Calculated properties

MoCuO$_4$-III, (100) face, 4.6 Å thick layer by HSE06 hybrid DFT (remark: not the ground state) → electron affinity χ 4.19 eV
Mo$_3$ZrS$_7$Te (space group No. 156), neutral vacancy on the Mo sublattice (site 3 of 3), 36 atoms/cell by DFT-LDA → near-Fermi-level density of states (DOS, window half-width ≈ 0.4 eV) 0.340 states/eV per atom
AlYSi (space group No. 109), (110) face, 7.2 Å thick layer by HSE06 hybrid DFT → near-Fermi-level density of states (DOS, window half-width ≈ 0.2 eV) 0.366 states/eV per atom
NbHf$_3$CN$_2$ (space group No. 44), (010) face, 6.8 Å thick layer by PET-MAD-S 1.6 (machine-learned potential) → surface energy per unit area 1.81 J/m^2
MoWTa$_2$N$_4$ (space group No. 10) by r2SCAN meta-GGA → lattice parameter a 4.923 Å, b-axis length 2.909 Å, unit-cell parameter c 5.794 Å
Li2MnSiO4 (space group Pmn21), Fe substituting for Mn, 1 in 4 by vdW-DF-cx → calculated width of the largest electronic gap close to E$_F$ 1.162 eV, calculated E$_{LUMO}$ − E$_{HOMO}$ 0.200 eV
Zn$_2$MgSeTe$_2$ (space group No. 156), neutral H interstitial, 24 atoms/cell by LAK (remark: doubtful) → total spin moment m$_s$ of the cell 0.094 μ_B, max. atomic spin moment m$_s$ 0.016 μ_B
Ta4SnC2P, (11-20) film, about 8 Å thick (on the ordered crystal's own axes) by r2SCAN meta-GGA → near-Fermi-level density of states (DOS, window half-width ≈ 0.2 eV) 0.495 states/eV per atom
Au$_5$Pd (space group No. 10) by mBEEF → near-Fermi-level density of states (DOS, window half-width ≈ 0.4 eV) 0.293 states/eV per atom
Ca3Al2Si2 (space group Immm), (010) surface, 11.1 Å film by HSE06 hybrid DFT → near-Fermi-level density of states (DOS, window half-width ≈ 0.2 eV) 0.333 states/eV per atom
La2ZnIrO6 (space group P21/c), (010) surface, 11.5 Å film by DFT (PBEsol) → surface energy per unit area 1.33 J/m^2
Co3Cu5 (space group R-3m) by MACE-MPA-0 (machine-learned potential) → c$_{44}$ 51.42 GPa, polycrystalline Poisson's ratio ν (Hill average) 0.316, polycrystalline longitudinal sound velocity 5.207 km s⁻¹, speed of sound (shear waves, polycrystal) 2.702 km s⁻¹, Debye temperature derived from elastic moduli 398.3 K